DFT results

Crystal; Space group; System; Functional; Remark; E_ads per O atom (vs. ½ O₂, negative = exothermic, ZPE excluded) [eV]
AsNb; I4₁md; free-standing 2.95 nm thick (001) film, 20 atomic layers, unlike faces with the top one Nb-terminated, with 8.3 O atoms/nm² adsorbed in an ordered layer on the top face; PBEsol on rescaled r²SCAN geometries; not checked against measurements; -4.13